Computed values

KLaSn2O6 in P4/mmm, No. 123
functional: MACE-MPA-0+D3(BJ) (machine-learned potential)
bulk modulus: 158 GPa

Mn2NF2Cl in Pmmm, No. 47
functional: SevenNet-0 (machine-learned potential)
remark: not the ground state; without LO-TO splitting
top optical phonon: 435 cm⁻¹